First-principles data

formula  symmetry  functional  mean clamped-ion dielectric constant  static refractive index n(0) averaged over directions  Δn (ne − no)
hexagonal yttrium indium oxide YInO3  P63cm  GGA-PBEsol  4.494  2.120  0.038